Computed values

Ti substituting for Ir at the Σ3 (111)[1-10] symmetric tilt grain boundary in CsCl-type IrAl, substituting on the most open Ir site, one solute atom per 0.62 nm² / r2SCAN meta-GGA (remark: not checked against measurements) / bulk-to-segregation-site energy difference for the solute, substitutional in bulk IrAl as reference (negative = exothermic segregation) -0.44 eV